Calculated properties

Q: What does r2SCAN+rVV10 give for trigonal Cs$_{2}$PdBr$_{6}$ (P$\bar{3}$m1)?
A: The E$_{f}$ is -1.15 eV per atom.

Task: estimate the r2SCAN+rVV10 result for monoclinic Ba$_{2}$PdP$_{3}$ (P2$_{1}$/c).
Answer: E$_{f}$ -1.09 eV per atom

Q: What does r2SCAN+rVV10 give for HfZnAs2 (P3m1)?
A: The E$_{f}$ is -0.62 eV per atom.

Task: estimate the DFT-r2SCAN result for CaBr2 (Pnma).
Answer: E$_{f}$ -2.23 eV per atom
Experimentally, CaBr2 (Pnnm) has a formation enthalpy of -161.3 kcal/mol, or -2.332 eV/atom.

Task: estimate the DFT-r2SCAN result for Cu2Be (I4/mmm).
Answer: E$_{f}$ -0.07 eV per atom

Task: estimate the DFT-r2SCAN result for hexagonal Sr$_{7}$Au$_{3}$ (P6$_{3}$mc).
Answer: E$_{f}$ -0.54 eV per atom

Q: What does DFT-r2SCAN give for tetragonal Hg$_{2}$GeTe$_{4}$ (I$\bar{4}$)?
A: The E$_{f}$ is -0.15 eV per atom.

Task: estimate the DFT-r2SCAN result for KBi3O4I2 (Amm2).
Answer: E$_{f}$ -1.32 eV per atom

Task: estimate the DFT-r2SCAN result for LaPtH3 (I4/mcm).
Answer: E$_{f}$ -0.60 eV per atom

Task: estimate the DFT-r2SCAN result for rhombohedral Sr$_{2}$PdTiO$_{6}$ (R$\bar{3}$).
Answer: E$_{f}$ -2.53 eV per atom

Task: estimate the DFT-r2SCAN result for orthorhombic Cs$_{2}$Cu$_{2}$SnS$_{4}$ (Fddd).
Answer: E$_{f}$ -0.85 eV per atom

Task: estimate the DFT-PBEsol result for PbBi2S4 (R-3m).
Answer: E$_{f}$ -0.42 eV per atom